LAK ΔSCF on r²SCAN geometries predicts that a metal with a share of the trapped electrons at an O vacancy holding one H (charge -1; with two electrons trapped on metals) in melt-quenched amorphous InGaZnO₄ (quench rate 3 K/ps) (remark: not checked against measurements; a learned potential made the glass; some sites may ionize in a larger cell; some sites include a lasting rearrangement of the glass; most sites are probably less stable than at charge +1) has a scatter (1σ) of the core-level In 3d binding-energy shift (over 16 sites where that is In) of 0.20 eV.

transition-state theory with Eckart tunneling on PBE0-D3(BJ)//ωB97X-D3(BJ) predicts that the gas-phase reaction HfCpCl3 + Si(NH2)4 → Hf(NHSi(NH2)3)Cl3 + CpH (second reactant: a molecular model of an amino group; surface modeled: silicon nitride) (remark: not checked against measurements; the pair has a much lower bound form, so the molecule may stay on the site instead; another of the model's groups binds in the highest saddle, which may lie too low) has a log10 of the rate constant in cm³ molecule⁻¹ s⁻¹ (100 °C, high-pressure limit) of -22.2, a log10 of the rate constant in cm³ molecule⁻¹ s⁻¹ (200 °C, high-pressure limit) of -21.0, a log10 of the rate constant in cm³ molecule⁻¹ s⁻¹ (300 °C, high-pressure limit) of -20.2 and a log10 of the rate constant in cm³ molecule⁻¹ s⁻¹ (400 °C, high-pressure limit) of -19.6.

r²SCAN+rVV10 gives yttrium-doped ZrO₂ in the polar Pca2_1 phase, Y on 12.5% of cation sites with compensating V_O on 3.12% of O sites ((001) film, +2% biaxial strain, one Zr₂₈Y₄O₆₂ SQS) (remark: a more distorted form of the stress-free polar phase is lower) a mean Bader charge of Y of 2.26 e, a mean Bader charge of Zr of 2.68 e and a mean Bader charge of O of -1.36 e.

harmonic transition-state theory on RPBE//rev-vdW-DF2 predicts that CH₃CCH* dissociation to CH₃CC* + H* on the CoAl(110) surface exposing both Al and Co has a log10 of the forward rate constant in s⁻¹ (200 °C) of 5.4, a log10 of the forward rate constant in s⁻¹ (300 °C) of 6.9, a log10 of the forward rate constant in s⁻¹ (400 °C) of 8.0, a log10 of the backward rate constant in s⁻¹ (300 °C, per site at unit coverages) of 5.4 and a log10 of the reaction probability per collision from the gas (300 °C) of 0.0.

ωB97X-D3(BJ) gives gaseous PGMEA (name: 1-methoxy-2-propyl acetate) a zero-point energy of 4.913 eV.

r²SCAN + spin-orbit coupling + Boltzmann transport with a constant mean free path gives NiHf₂P (P2₁/m, No. 11) (r²SCAN geometry, b < a < c setting) (remark: the same calculation in r2SCAN missed its lab check; so anisotropic that a polycrystal's value can lie far from the mean) an apparent carrier density from the size of the mean Hall coefficient at 295 K of 2.41 ×10²² cm⁻³ and a Hall mobility at 295 K per nm of mean free path of 1.34 cm²/(V s).

a collision-limit estimate on r²SCAN-D4//PBE0-D3(BJ) predicts that the gas-phase reaction IrCp(CO)(NCMe) → IrCp(CO) + MeCN (NCMe: acetonitrile) (remark: not checked against measurements; a ground state's spin is unsure) has a log10 of an upper bound on the high-pressure rate constant in s⁻¹ (200 °C) of 0.5, a log10 of an upper bound on the high-pressure rate constant in s⁻¹ (300 °C) of 3.6 and a log10 of an upper bound on the high-pressure rate constant in s⁻¹ (400 °C) of 5.8.

transition-state theory on rev-vdW-DF2//r²SCAN+rVV10 (no better than guessing on published processes) predicts that the initial uptake of MoO2Cl2 after the inhibitor acetylacetone (enol) (100 Pa; a layer with a one-molecule gap in each cell wherever it stays) on clean Mo(110) vs. amorphous HfO₂ with 6.7 OH/nm² (P_prec = 10 Pa) (remark: this method missed its lab check on sticking probabilities; first steps on ideal surfaces, not a film's selectivity; one patch of a glass that a learned potential made; this approach missed its lab check on selectivity; uptake on HfO2 is rough; uptake on Mo(110) may be too high) has a log10 of the uptake rate on Mo(110) over that on HfO2 (250 °C) of 0.9.

DFT (r2SCAN) predicts that the extrinsic stacking fault (ESF) on (111) in boron arsenide (BAs) (F4̄3m, No. 216) has an expansion normal to the fault of 0.042 Å and a step in an electron's potential energy across the fault (going towards the cation face) of -0.055 eV.

LC-ωPBE-D3(BJ)/SMD//B3LYP-D4 gives the aqueous cleavage of the Si-N bond of Si(NH2)3-NHSiH3 (a cluster model of silicon nitride) by HO2⁻ (keeping its O-O bond) (microsolvated by 3 extra waters, 1 mol/L etchant, associative route) (remark: this method missed its lab check) a Gibbs energy of the reactant complex relative to the separated reactants (25 °C) of 10.7 kJ/mol, a Gibbs energy of the first transition state relative to the separated reactants (Si-O forms, 25 °C) of 43.6 kJ/mol, a Gibbs energy of the first intermediate relative to the separated reactants (adduct, 25 °C) of 28.7 kJ/mol, a Gibbs energy of the second transition state relative to the separated reactants (H transfer, 25 °C) of 60.4 kJ/mol, a Gibbs energy of the second intermediate relative to the separated reactants (adduct, 25 °C) of 60.6 kJ/mol and a Gibbs energy of the product complex relative to the separated reactants (25 °C) of 0.4 kJ/mol.

HISS + transition-state theory with r²SCAN prefactors gives amorphous indium gallium zinc oxide (In:Ga:Zn = 1:4:1 in atomic ratio) with interstitial hydrogen (mean of the samples) (remark: a learned potential made the glass; the activation energy is too high, to judge by measurements) a log10 of the defect's diffusivity in cm²/s (charge +1, at 100 °C) of -21.8, a log10 of the defect's diffusivity in cm²/s (charge +1, at 200 °C) of -17.4, a log10 of the defect's diffusivity in cm²/s (charge +1, at 300 °C) of -14.6 and a log10 of the defect's diffusivity in cm²/s (charge +1, at 400 °C) of -12.7.

rev-vdW-DF2//r²SCAN+rVV10 predicts that the reaction [C4H9S]* + MoO2Cl2 → Cl* + [C4H9S]MoO2Cl* at a full inhibitor layer of butanethiol (bound by BuSH → C4H9S* + ½ H2; 5.7 per nm²), less one molecule per cell, on bare Ru(0001) surface (1.57 nm² surface unit cell) (remark: not checked against measurements) has a reaction energy (from the separated reactants to the adsorbed products) of -2.49 eV.

scalar-relativistic r²SCAN gives a pair of neutral Tc and Sb atoms in vacuum (for the lowest-energy unrestricted determinant found) an expectation value of S² (0.8 Å apart) of 0.00, an expectation value of S² (0.9 Å apart) of 0.00, an expectation value of S² (1 Å apart) of 2.00, an expectation value of S² (1.1 Å apart) of 2.01, an expectation value of S² (1.2 Å apart) of 2.01 and an expectation value of S² (1.3 Å apart) of 0.00.

hybrid DFT (HSE06) predicts that an interstitial P atom in α-silicon nitride (each chemical potential set to the energy per atom of the pure element) (remark: a lower state may be missing; not checked against measurements) has a formation energy with Fermi level in mid gap of 5.29 eV, a most stable charge with Fermi level in mid gap of 0.00 e, a formation energy with Fermi level at valence band top (charge +3) of 0.16 eV, a formation energy with Fermi level at valence band top (charge +2) of 0.93 eV, a formation energy with Fermi level at valence band top (charge +1) of 2.74 eV and a formation energy with Fermi level at valence band top (charge 0) of 5.29 eV.

ωB97M-V//r²SCAN+rVV10 predicts that the reaction Ga(acac)* + Hacac(g) → Ga(acac)2* + H* (on O) at a top Ga atom (originally bonded to 3 O) on bare (010) surface of β-Ga₂O₃ (surface unit cell of 1.37 nm²) (remark: not checked against measurements; a state may be metastable; crowded by its periodic images; the surface is metastable, as it has a lower form) has a reaction energy of the ligand's uptake of -2.94 eV.

rev-vdW-DF2 gives the band of the Si-F stretch of F bonded to Si (8 modes per cell) on Si(100)-(2×1), with one F on each dimer atom (1.2 nm² cell) a mean length of the stretching bonds of 1.622 Å.

r²SCAN ΔSCF on r²SCAN+rVV10 geometries predicts that a surface Hf atom (bonded to 6 O, and to Cl of the adsorbate; 1.0 Å below the adsorbate-free surface's top heavy atom; one of 2 alike) beside intact adsorbed MoO2Cl2 on clean m-HfO₂(1̄11) (0.76 nm⁻² coverage) (remark: its lab check passed, but had no case like this; less sure for a transition metal in a compound) has a core-level Hf 4f7/2 binding-energy shift (relative to the substrate's own line) of 0.13 eV, an initial-state part of the Hf 4f7/2 shift (relative to the substrate's own line) of 0.10 eV and a final-state (screening) part of the Hf 4f7/2 shift (relative to the substrate's own line) of 0.03 eV.

scalar-relativistic r²SCAN gives a pair of neutral Co and Mo atoms in vacuum (for the lowest-energy unrestricted determinant found) an expectation value of S² (1.2 Å apart) of 3.77, an expectation value of S² (1.3 Å apart) of 3.76, an expectation value of S² (1.4 Å apart) of 3.77, an expectation value of S² (1.5 Å apart) of 3.77, an expectation value of S² (1.6 Å apart) of 3.77 and an expectation value of S² (1.8 Å apart) of 3.86.

DFT (PBEsol) gives strontium-doped HfO₂ in the polar Pca2_1 phase, Sr on 3.12% of cation sites with compensating V_O on 1.56% of O sites (coherent with the (111) plane of the polar phase at 0% biaxial strain, in its own most stable orientation, one SQS supercell (Hf₃₁SrO₆₃)) (remark: not checked against measurements) an energy relative to the polar Pca21 film of 0.0 meV per formula unit.

one-shot HSE06 on r²SCAN+rVV10 orbitals and geometries predicts that a free-standing (101) film of 3 cation layers cut from non-polar orthorhombic (Pbcn) ZrO2 (indexed on a 5.0 × 5.6 × 5.2 Å cell, bare) (remark: not checked against measurements; the Pbcn crystal isn't quite a minimum; the film left that phase as it relaxed, and what it became depends on the search; the k-mesh can miss a band edge) has an ionisation energy (face with the higher vacuum level) of 7.76 eV, an ionisation energy (face with the lower vacuum level) of 7.70 eV, an electron affinity (face with the higher vacuum level) of 2.24 eV, an electron affinity (face with the lower vacuum level) of 2.18 eV and a calculated band gap (counting any surface states) of 5.5 eV.

B2GP-PLYP-D3(BJ)//ωB97X-D3(BJ) predicts that gaseous Rh(EtCp)(CO)2 (name: dicarbonyl(ethylcyclopentadienyl)rhodium) (remark: not checked against measurements) has a vertical ionization energy of 7.49 eV, an adiabatic ionization energy of 7.31 eV, an adiabatic electron affinity of 0.60 eV and an anion vertical detachment energy of 1.40 eV.

transition-state theory on r²SCAN-D4//PBE0-D3(BJ) gives the gas-phase reaction La(iPrCp)3 + HF → La(iPrCp)2F + iPrCpH (remark: not checked against measurements; the saddle lies below the separated products; the reactants first form a complex; the barrier from the reactants' complex may be much higher) a log10 of the rate per molecule in s⁻¹ under 100 Pa of the co-reactant (300 °C) of 6.2 and a log10 of the rate per molecule in s⁻¹ under 100 Pa of the co-reactant (400 °C) of 5.7.

LAK on r²SCAN geometries gives Si₃Ge (space group P-4m2) with 4.17% of the Si atoms replaced by Sb (1.5×10²¹ cm⁻³) (ordered alloy, periodic array of neutral dopants, site beside 2 Si and 2 Ge, at the undoped r2SCAN lattice, site symmetry mm2, no spin-orbit coupling) (remark: not checked against measurements; another form is close in energy, and other methods may prefer it) a Fermi level above the conduction band edge (undoped host with as many electrons in rigid bands) of 0.499 eV and a density of states at the Fermi level (undoped host with as many electrons in rigid bands) of 7.3e+21 per eV per cm³.

r²SCAN+rVV10 with HSE06 band edges + a hydrogenic model with r²SCAN's band mass gives La replacing Ge in α-germanium selenide (Pnma, No. 62) (growth conditions chosen to minimise the dopant's formation energy, chemical potentials of -5.33 eV (La) and 0 eV (Ge) referenced to the elements) (remark: not converged with the cell's size; not checked against measurements) a formation energy with Fermi level at valence band top (charge 0) of 1.68 eV.